Simulation summary

According to SevenNet-0 (machine-learned potential), La2HfZrN2O4 (space group C2) has a modulus of rigidity (Hill average) of 72.32 GPa, a Young's modulus E in the Hill approximation of 188.2 GPa, a largest normal-mode wavenumber at the simulation cell's Brillouin-zone center of 737.4 cm-1, a mixing enthalpy with respect to I212121 LaHfNO2 and I212121 LaZrNO2 of 0.338 meV per atom, a VRH Poisson's ratio of 0.301 and a polycrystalline longitudinal sound velocity of 5.847 km s⁻¹.